First-principles data

| Formula | Symmetry | Theory | Result |
|---|---|---|---|
| tetragonal Sr2Pb2GdCu3O8 | P4/mmm | r2SCAN+U | mean Bader charge (Sr) 1.62 e; mean Bader charge (Pb) 1.17 e; mean Bader charge (Gd) 2.14 e; mean Bader charge (Cu) 0.91 e; mean Bader charge (O) -1.30 e |
| tetragonal Dy2Pd2Pb | P4/mbm | r2SCAN | mean Bader charge (Dy) 1.58 e; mean Bader charge (Pd) -1.25 e; mean Bader charge (Pb) -0.66 e |
| hexagonal potassium hexafluorouranate(IV) | P-62m | r2SCAN+U | mean Bader charge (K) 0.90 e; mean Bader charge (U) 2.91 e; mean Bader charge (F) -0.78 e |
| orthorhombic Y3Ga2Al7 | Cmmm | r2SCAN | mean Bader charge (Y) 1.46 e; mean Bader charge (Ga) -2.23 e |
| hexagonal Ti4ZnAlO2 | P-6m2 | r2SCAN | mean Bader charge (Ti) 1.15 e; mean Bader charge (Zn) -0.89 e; mean Bader charge (Al) -0.77 e; mean Bader charge (O) -1.47 e |
| Heusler Fe2VSi | - | r2SCAN | mean Bader charge (Fe) -0.38 e; mean Bader charge (V) 1.01 e; mean Bader charge (Si) -0.26 e |
| Ba3Sc4O9 | R-3 | r2SCAN | mean Bader charge (Ba) 1.53 e; mean Bader charge (Sc) 2.05 e; mean Bader charge (O) -1.42 e |
| monoclinic Sr3BiAs | P21/c | r2SCAN+rVV10 | mean Bader charge (Sr) 1.36 e; mean Bader charge (Bi) -2.03 e; mean Bader charge (As) -2.06 e |
| ScIr2Zn | P4/mmm | r2SCAN | mean Bader charge (Sc) 1.63 e; mean Bader charge (Ir) -1.09 e; mean Bader charge (Zn) 0.55 e |
| orthorhombic Sr3Sb4S9 | Pna21 | r2SCAN+rVV10 | mean Bader charge (Sr) 1.55 e; mean Bader charge (Sb) 1.24 e; mean Bader charge (S) -1.07 e |
| rhombohedral BaPdCu2 | R3m | r2SCAN | mean Bader charge (Ba) 1.22 e; mean Bader charge (Pd) -0.79 e; mean Bader charge (Cu) -0.22 e |
| monoclinic Fe2RhPt6 | C2/m | r2SCAN | mean Bader charge (Fe) 0.90 e; mean Bader charge (Rh) 0.24 e; mean Bader charge (Pt) -0.34 e |
| monoclinic MgAgAu2Zn | P21/m | r2SCAN | mean Bader charge (Mg) 1.61 e; mean Bader charge (Ag) -0.20 e; mean Bader charge (Au) -0.92 e; mean Bader charge (Zn) 0.42 e |
| monoclinic MnSb3(PO4)4 | Pm | r2SCAN+U | mean Bader charge (Mn) 1.86 e; mean Bader charge (Sb) 2.16 e; mean Bader charge (P) 3.87 e; mean Bader charge (O) -1.49 e |
| rhombohedral SrCaIrSi | R3m | r2SCAN+rVV10 | mean Bader charge (Sr) 1.07 e; mean Bader charge (Ca) 0.88 e; mean Bader charge (Ir) -2.45 e; mean Bader charge (Si) 0.49 e |
| orthorhombic MoGaGe | Fdd2 | r2SCAN | mean Bader charge (Mo) 0.31 e; mean Bader charge (Ga) 0.06 e; mean Bader charge (Ge) -0.37 e |
| monoclinic Ba3Pd4Zn2 | C2/m | r2SCAN | mean Bader charge (Ba) 1.22 e; mean Bader charge (Pd) -0.91 e; mean Bader charge (Zn) -0.01 e |
| V5MoRh2 | Amm2 | r2SCAN | mean Bader charge (V) 0.71 e; mean Bader charge (Mo) -0.63 e; mean Bader charge (Rh) -1.46 e |
| Ag2O(SeO4) | Pnnm | r2SCAN | mean Bader charge (Ag) 1.06 e; mean Bader charge (Se) 2.93 e; mean Bader charge (O) -1.01 e |
| tetragonal Cu3Al | P4/mmm | r2SCAN | mean Bader charge (Cu) -0.53 e; mean Bader charge (Al) 1.59 e |
| tetragonal Tl3Mn2Cl2F5 | I4/mmm | r2SCAN+U+rVV10 | mean Bader charge (Tl) 0.81 e; mean Bader charge (Mn) 1.62 e; mean Bader charge (Cl) -0.72 e; mean Bader charge (F) -0.84 e |
| monoclinic RhSe4 | P21/c | r2SCAN+rVV10 | mean Bader charge (Rh) 0.30 e; mean Bader charge (Se) -0.07 e |
| hexagonal TlSc3N2 | P63/mmc | r2SCAN | mean Bader charge (Tl) -1.13 e; mean Bader charge (Sc) 1.69 e; mean Bader charge (N) -1.97 e |
| Y2AlSi | Pmc21 | r2SCAN | mean Bader charge (Y) 1.50 e; mean Bader charge (Al) -0.50 e; mean Bader charge (Si) -2.49 e |